At the HSE06@PBE level, trigonal LaLuO3(11-20) in P3m1, trigonal (3.8 Å film) shows an ionization potential of 5.81 eV.
According to DFT (PBEsol), tetragonal PbSn4Te5(110) in I4/mmm, tetragonal (12.9 Å film) has an ionization potential of 4.26 eV.
At the DFT-LDA level, a 2D sheet of β-GaS (2 layers) shows an ionization potential of 6.08 eV. Experiment gives GaS (P63/mmc) an ionisation energy of 6.5 eV.
According to DFT (PBEsol), zinc-blende InSb(110) in F-43m, cubic (9.2 Å film) has an ionization potential of 4.58 eV. In the lab, it shows an ionisation energy of 4.77 eV (single crystal, (110) face, photoelectric threshold).
According to PBE+D3, a 2D sheet of MgSn3O4 (remark: doubtful) has an ionization potential of 5.13 eV.
According to LAK, rhombohedral Mg2AsCl(11-20) in R3m, rhombohedral (8.7 Å film) has an ionization potential of 5.51 eV.
At the DFT (PBE) level, rhombohedral NaAlSSe(11-20) in R3m, rhombohedral (16.2 Å film) shows an ionization potential of 4.87 eV.
According to r2SCAN+rVV10, a 2D sheet of rhombohedral Sb2Te3 in R-3m, rhombohedral (2 layers) has an ionization potential of 4.75 eV.